When a neutral V_Ag center (next to 11 Ag and 1 Sc) in Ag8Sc (I4/mmm, no. 139) (periodic cell with 27 atoms) is calculated with r2SCAN meta-GGA, the DOS within ~0.4 eV of EF is 0.462 states/eV per atom.
We ran r²SCAN+SOC on Hf6CoP2 (P31m) and found that its DOS within ~0.4 eV of EF is 0.632 states/eV per atom.
When a Cu_Pt center in ZnPt2RhO6 (Cmmm, no. 65) (substituted fraction x = 1/6) is calculated with vdW-DF-cx, the DOS within ~0.4 eV of EF is 0.418 states/eV per atom and the spin polarisation in the vicinity of the Fermi level is -3.27 %.
We ran r2SCAN meta-GGA on a S_C center in Ti3C2Si MAX phase (substituted fraction x = 1/16) and found that its DOS within ~0.4 eV of EF is 0.329 states/eV per atom.
We ran HISS on AgRuO3 (Pmmm, no. 47) and found that its DOS within ~0.4 eV of EF is 0.163 states/eV per atom.
When a Sc_Ge center in Ni2Ge (dinickel germanide) (P63/mmc, no. 194) (substituted fraction x = 1/12) is calculated with BEEF-vdW, the DOS within ~0.4 eV of EF is 0.605 states/eV per atom.
We ran v2-sregTM on a Se_P center in FeRuCaP2 (I-4m2, no. 119) (substituted fraction x = 1/10) and found that its DOS within ~0.4 eV of EF is 0.438 states/eV per atom.
We ran DFT (PBEsol) on a neutral C-on-N antisite (next to 5 Hf and 1 Zr) in Hf5ZrC3N3 (Amm2) (24-atom cell) and found that its DOS within ~0.4 eV of EF is 0.209 states/eV per atom.
When Heusler Co2MnGa (Fm-3m) is calculated with MS-B86bl, the DOS within ~0.4 eV of EF is 0.642 states/eV per atom, the spin polarisation in the vicinity of the Fermi level is 48.80 % and the largest single-site spin moment (m_max) is 2.750 μ_B. In experiments on Co2MnGa (Fm-3m), the ordered moment is 3 μB (L21, for Mn).
We ran r²SCAN-L on Y2Pd6Sb3 (P-62m) and found that its DOS within ~0.4 eV of EF is 0.443 states/eV per atom.
When a neutral V_Hf center (14-fold site) in InRh4Hf3 (R-3m, no. 166) (periodic cell with 32 atoms) is calculated with r2SCAN meta-GGA, the DOS within ~0.4 eV of EF is 0.626 states/eV per atom.
We ran HSE06 hybrid DFT on SnNi8La3 (Cm, no. 8) and found that its DOS within ~0.4 eV of EF is 0.531 states/eV per atom.
We ran r2SCAN meta-GGA on a neutral N vacancy in Hf8C5N3 (R-3m) (32-atom cell) and found that its DOS within ~0.4 eV of EF is 0.207 states/eV per atom.
When C substituting for N (site 1 of 8) in TiMo3N4 (P3m1) (12.5% C) is calculated with AM05, the DOS within ~0.4 eV of EF is 0.404 states/eV per atom.
We ran HISS on FeAlSi (I4mm) and found that its DOS within ~0.4 eV of EF is 0.109 states/eV per atom, its spin polarisation in the vicinity of the Fermi level is 95.80 % and its largest single-site spin moment (m_max) is 1.557 μ_B.
We ran r2SCAN meta-GGA on a Pt_Ru center (site 1 of 4) in RhRu4 (P-3m1, no. 164) (dopant: Pt, 12.5%) and found that its DOS within ~0.4 eV of EF is 1.002 states/eV per atom.